Y3Pd2Cu (P21/m, no. 11) by r2SCAN -> minimum Pd–Cu interatomic distance 2.76 angstrom, minimum Y–Pd interatomic distance 2.89 angstrom
FrGdTe4 (P4/nbm, no. 125) by HSE06 -> calculated min. direct gap 0.90 eV
Cs2KNiF6 (I4/mmm, no. 139) by r2SCAN+U -> average volume per atom 17.8 Å³ per atom
dimanganese nitride (C2/m, no. 12) by r2SCAN -> ε′(633 nm) 7.4, Im(ε) at 633 nm 20
CoNi12Sb3 (P4/mmm, no. 123) by r2SCAN -> free-carrier plasma frequency 2.52 eV, rms electron group velocity at EF 1.85 ×10⁵ m/s, product of resistivity and mean free path 18.8 ×10⁻¹⁶ Ω m², minimum plasma energy ħω_p 2.30 eV, maximum plasma energy ħω_p 2.63 eV, electrical resistivity times electron mean free path (ρ·λ) for transport along the best axis 16.8 ×10⁻¹⁶ Ω m²
Ba3MnTa4O15 (P4/mbm, no. 127) by r2SCAN+U shifted to the HSE06 gap -> refractive index in the long-wavelength limit 2.20, high-frequency relative permittivity 4.82, index of refraction n for 589 nm light 2.29, long-wavelength Δn 0.100, birefringence value (Δn) at λ = 589 nm 0.153, direct absorption onset at α = 1 μm⁻¹ 3.34 eV
CaAu3Sn2 (C2/m, no. 12) by r2SCAN -> average Ca Bader charge 1.45 e, average Au Bader charge -0.73 e, average Sn Bader charge 0.37 e
YAuOTe (P4/nmm, no. 129) by r2SCAN shifted to the HSE06 gap -> RI at 589 nm (polarization ⊥ c) 2.95, refractive index at 589 nm for light polarized along c 3.71
PdZn3Al12 (P4/mmm, no. 123) by r2SCAN -> volume-normalised absorption cross-section of a small spherical particle in water over 400–700 nm 4.9 μm²/μm³, volume-normalised absorption cross-section of a small spherical particle in water over 700–1350 nm 1.2 μm²/μm³
C8H10N6O2 (P21/c, no. 14) by r2SCAN+rVV10 -> main component Vzz of the EFG tensor at O -13.7 ×10²¹ V/m², EFG asymmetry (O) 0.55, modulus of the oxygen nuclear quadrupole coupling e²Qq/h 8.48 MHz, highest ν_NQR(O) 2.42 MHz
Ca2Al2O5 (Fmmm) by r2SCAN -> electron band mass 0.49 m0
SrCa4Mg (P4/mmm, no. 123) by r2SCAN -> calculated band-gap energy 0.00 eV